β-Si3N4(0001) functionalized with NH2 at 6.0/nm² and NH at 6.0/nm², band of the rock of NH2 bonded to Si (one mode per cell) at the reacting site after the step N-H* + SiH3(NiPr2) → N-SiH3* + HNiPr2, cell covering 1.5 square nanometres by r2SCAN+rVV10 (remark: such values missed their lab check in r2SCAN+rVV10; the product may have lower forms) -> harmonic wavenumber ν̃ of the deuterated analogue (D instead of H) 716 cm^-1